DFT results

Calculations on Ga2Al2NP3 (P3m1, No. 156) with SevenNet-l3i5+D3(BJ) (machine-learned potential) yield a volume per atom of 17.5 A^3/atom.

With DFT-r2SCAN, we obtain for ordered Mg0.5Zn0.5O (Pna21, No. 33) a volume per atom of 11.8 A^3/atom.

Calculations on Y2Pd12BiSb (I4/mmm, No. 139) with BEEF-vdW yield a volume per atom of 17.8 A^3/atom.

Calculations on Ca2CdAg (P4/mmm, No. 123) with DFT-r2SCAN yield a volume per atom of 26.4 A^3/atom.

With MACE-MPA-0 (machine-learned potential), we obtain for Au2AgZn4 (R-3m, No. 166) a volume per atom of 17.4 A^3/atom.

Calculations on Pt3ZnSb2 (Cmcm, No. 63) with SevenNet-l3i5 (machine-learned potential) yield a volume per atom of 20.1 A^3/atom.

Calculations on Ti8TaWCo6 (I4/mmm, No. 139) with DFT-HSE06 yield a volume per atom of 13.7 A^3/atom.

Calculations on NiAgCu2Al6 (P3m1, No. 156) with EAM (force field) yield a volume per atom of 16.6 A^3/atom.

With DFT-r2SCAN, we obtain for CsKTeCl4I2 (I-4m2, No. 119) a volume per atom of 36.3 A^3/atom.

With MACE-MPA-0 (machine-learned potential), we obtain for Ba2ZrMnO6 (Fm-3m, No. 225) (remark: not the ground state) a volume per atom of 13.8 A^3/atom.

With MACE-MPA-0+D3(BJ) (machine-learned potential), we obtain for Zn2SeTe (Cm) a volume per atom of 25.5 A^3/atom.

Calculations on NdBiSbO4I (I4/mmm, No. 139) with SevenNet-0 (machine-learned potential) yield a volume per atom of 19.0 A^3/atom.

With DFT-r2SCAN, we obtain for In10Sn4Bi (I4/m, No. 87) a volume per atom of 31.2 A^3/atom.

With DFT-r2SCAN, we obtain for YNbN2 (Pnma) a volume per atom of 12.6 A^3/atom.

With rigid-ion Morse (force field), we obtain for Ba2MgO3 (C2/c, No. 15) a volume per atom of 17.6 A^3/atom.

Calculations on InBiS2 (Cm, No. 8) with r2SCAN+rVV10+SOC yield a volume per atom of 26.4 A^3/atom.